* Mo in Im-3m, free-standing 0.18 nm thick (111) film, 2 atomic layers: PBEsol on rescaled r2SCAN geometries (remark: this method missed its lab check on elements' work functions; counted from a Fermi level inside its gap) workfunction ϕ 4.47 eV
* breakup of the free diatomic anion RhCl⁻ into Rh⁻ and a neutral chlorine atom: ωB97M-V//ωB97X-D3(BJ) (remark: not checked against measurements; unsure, as CCSD(T) disagrees; spin-contaminated; an atom's spin-orbit lowering may be too small) dissociation energy (T = 0 K) 4.24 eV
* polar orthorhombic (Pca21) HfO2 with Si on 3.12% of the cation sites, zero stress, single Hf31SiO64 SQS, single domain, axis 1 ∥ long axis, axis 3 ∥ P (fluorite reference): DFT (LDA) (remark: not checked against measurements) piezoelectric coefficient e33 -1.56 C/m2, piezoelectric coefficient e31 -1.69 C/m2, piezoelectric coefficient e32 -1.50 C/m2, piezoelectric coefficient e15 -0.31 C/m2, piezoelectric coefficient e24 0.79 C/m2
* SiH2(NMe2)2 adsorbed on Ru(0001), with a quarter layer of O in hcp hollows (2×2), associative (non-dissociative) adsorption at 0.99 nm⁻²: r2SCAN+rVV10 (remark: not checked against measurements; at best metastable, as a reacted form is lower in r2SCAN+rVV10; a bond of the surface opens) adsorption energy, defined as E(adsorbate/surface) − E(surface) − E(free adsorbate) -2.87 eV
* amorphous InGaZnO4 with a low mass density of 4.75 g cm⁻³, Zn atom (bonded to 4 O at 1.91 to 2.07 Å), quenched sample no. 7, free of defects: r2SCAN with semicore states (remark: such values missed their lab check; a learned potential made the glass) zinc-67 quadrupolar coupling C_Q -20.3 MHz
* m-HfO2, Na replacing Hf, overall spin moment 1 μB when the defect charge is 0, 0 μB when it is -1, metastable arrangement when it is -1: DFT-r2SCAN (remark: one vibration describes it poorly; from an extrapolated curve; such values missed their lab check) Huang–Rhys factor in charge state 0, starting from the geometry of charge state -1 43
* calcium- and silicon-codoped wurtzite AlN, with 8.33% and 8.33% of cation sites occupied, respectively, stress-free, Al40Ca4Si4N48 SQS supercell, one configuration, monodomain: DFT-r2SCAN (remark: not checked against measurements) piezoelectric coefficient e33 1.46 C/m2, piezoelectric coefficient e31 -0.51 C/m2, piezoelectric coefficient e15 -0.35 C/m2, effective thin-film piezoelectric coefficient e31,f -0.99 C/m2
* zinc-blende CdS in F-43m, Na replacing Cd: DFT-HSE06 (remark: this charge state isn't settled) d_min(Na–S), q = +1 2.56 Å, distance of the Na atom from the lattice site, charge +1 0.71 Å
* glassy AlOF, reaction Al* + F* + SiI4(g) → AlI* + SiFI3(g) at a top Al atom (originally bonded to 4 F and 2 O), reconstructed surface, 1.39 nm² cell: ωB97M-V//r2SCAN+rVV10 (remark: not checked against measurements; one site of one small amorphous model) reaction energy of the ligand uptake step -0.33 eV
* a-TiO2 with an OH site density of 4.1 sites/nm², reaction C4H10O3P* + H2O → BuPO3H2 + OH* at a full inhibitor layer of butylphosphonic acid (bound by BuPO3H2 + OH* → PC4H10O3* + H2O; 3.4 per nm²), A = 1.46 nm² per cell: rev-vdW-DF2//r2SCAN+rVV10 (remark: r2SCAN+rVV10 missed its lab check on layers' densities and losses; an unconfirmed saddle; one patch of a glass that a learned potential made; the products lie above the transition state; the saddle covers only an earlier part of the step; the saddle covers only part of the step; the top comes before the co-reactant splits) activation barrier from the adsorbed state 0.76 eV, ETS − E(separated reactants) 0.12 eV
* ZrF4 on hydroxylated α-cristobalite SiO2(101) with 4.9 Q3 silanols per nm², associative (non-dissociative) adsorption at 0.61 nm⁻²: r2SCAN+rVV10 shortest bond from adsorbate Zr to surface O 2.40 Å, closest H···F hydrogen-bonding contact, surface O-H as donor 1.68 Å, largest change in zirconium-fluorine bond length on adsorption 0.082 Å
* RhAl in Pm-3m, isolated 1.12 nm thick (111) slab, 13 atomic layers, Al-terminated on both sides, T = 300 K, transport along [10-1]: RPBE on rescaled r2SCAN geometries (remark: not checked against measurements) Sharvin conductance per unit width 8.29 G₀/nm, ballistic conductance per unit area 0.567 ×10¹⁵ S/m², specific ballistic conductance (G/A) divided by its bulk value 1.35, CRTA conductivity divided by the bulk value at identical τ 0.906